Simulation summary

PBEsol gives V2PdPtGe2 (space group #26) (remark: not the ground state) a density of electronic states g(E) within roughly 0.4 eV on either side of the Fermi level of 0.803 states/eV per atom, a spin polarization around the Fermi energy of 34.33 % and a maximum spin magnetic moment on a single atom of 0.955 Bohr magnetons.